When Sc2TiNi3 (Immm) is calculated with DFT-r2SCAN, the shear modulus is 43 GPa and the Young modulus is 116 GPa.
When Ti3NbIr2 (Pmmm) is calculated with DFT-r2SCAN, the density is 11.03 g cm⁻³, the formation energy with respect to competing phases is 66 meV atom⁻¹, the cohesive energy of the solid is 6.46 eV per atom and the DOS at the Fermi level is 0.70 per eV per atom.
When Tb16ZnP15 (Im-3m) is calculated with DFT-r2SCAN, the density is 6.88 g cm⁻³, the formation energy with respect to competing phases is 29 meV atom⁻¹ and the DOS at the Fermi level is 0.27 per eV per atom.
We ran r²SCAN+rVV10 on Cd2ZnSe3 (Cc) and found that its volume is 26.2 Å³/atom.